DFT results

HSE06 predicts that a complex of a Ca atom occupying a Ga lattice site and a Mn atom occupying a Ga lattice site (CaGa–MnGa) in gallium nitride (GaN) (0 charge state, S = 3/2, symmetry close to Cs) has a sum of Ca atomic spin populations of 0.00 electrons, a sum of Ga atomic spin populations of 0.10 electrons, a sum of Mn atomic spin populations of 3.03 electrons and a sum of N atomic spin populations of -0.13 electrons.

HSE06 gives a Ca atom occupying a Sn lattice site (CaSn) in rutile tin dioxide in P4_2/mnm (-1 charge state, S = 1/2, symmetry close to Cs) a sum of Ca atomic spin populations of 0.00 electrons, a sum of O atomic spin populations of 1.02 electrons and a sum of Sn atomic spin populations of -0.01 electrons.